Simulation summary

With HSE12, we obtain for Ca2ZnTe3 (P6322) (remark: doubtful: the cell and its end members may not have kept one structure) a formation energy referenced to the P63/mmc phases of CaTe and ZnTe of 78.62 meV/atom.